At the DFT (PBE) level, the (010) face of monoclinic LiYO2 (space group #14) (9.1 Å thin film) (remark: doubtful: it includes the strain energy of another functional's geometry) shows a surface energy γ of 1.3 J/m².
At the WC level, the (111) surface of L12 Ni3Fe (space group Pm-3m) (10.2 Å film) (remark: doubtful: it includes the strain energy of another functional's geometry) shows a surface energy γ of 2.4 J/m².
At the SevenNet-0 (machine-learned potential) level, the (100) face of ZrGeTe (space group #129) (15.5 Å thin film) shows a surface energy γ of 1.0 J/m².
At the MACE-MPA-0 (machine-learned potential) level, the (11-20) face of ordered CdBeS1.5Te0.5 (space group #156) (5.9 Å thin film) shows a surface energy γ of 0.1 J/m².